[r²SCAN] intermetallic TiRu2RhAl2 (Cmmm), +1.2% uniaxial deformation along [010]: longest Ru bond length in the first coordination shell = 2.613 angstrom, average lateral strain = -0.323 %
[HSE06] intermetallic Sc2FeRuIn2 (Amm2), +1.2% uniaxial deformation along [100]: longest Ru bond length in the first coordination shell = 2.822 angstrom, average lateral strain = -0.365 %
[r²SCAN] intermetallic NbRuIrCo (Pmmm): longest Ru bond length in the first coordination shell = 2.704 angstrom
[r²SCAN] intermetallic Ti5Ru (Cmmm), +2% uniaxial deformation along [100]: longest Ru bond length in the first coordination shell = 2.773 angstrom, average lateral strain = -0.501 %